When Ba₂H₃N₃Sr₄ (C2/m) is calculated with TPSS (remark: doubtful: it includes the strain energy of another functional's geometry), the Ba₂NH–Sr₂NH mixing energy (P-3m1 endmembers as reference) is 2.263 meV atom⁻¹.

When BaH₃N₃Sr₅ (P31m) is calculated with TM (remark: doubtful: it includes the strain energy of another functional's geometry), the Ba₂NH–Sr₂NH mixing energy (P-3m1 endmembers as reference) is 1.105 meV atom⁻¹.